* lone Ge adatom on an octahedrally coordinated (1T) ZrS2 monolayer: transition-state theory on HSE06//r²SCAN+rVV10 with r²SCAN+rVV10's prefactor (remark: the same calculation in r2SCAN+rVV10 missed its lab check on barriers; the program warned about an electronic state; may depend on the cell and k-mesh) k_hop per path along the easiest direction (T = 25 °C) 2600 s⁻¹, k_hop per path along the easiest direction (T = 100 °C) 180000 s⁻¹, k_hop per path along the easiest direction (T = 250 °C) 2.2e+07 s⁻¹, k_hop per path along the easiest direction (T = 400 °C) 3.1e+08 s⁻¹
* Sc/V co-substituted Pca2₁ HfO2 (Sc on 3.12% of cation sites, V on 3.12% of cation sites), at zero stress, single quasirandom Hf30ScVO64 supercell without domain walls, tensor axes: 1 long axis, 3 along P (P = 0 in fluorite): r²SCAN+rVV10 e33 (clamped-ion) 0.62 C/m², e33, ionic part -2.18 C/m², clamped-ion component C33 of the elastic tensor 454 GPa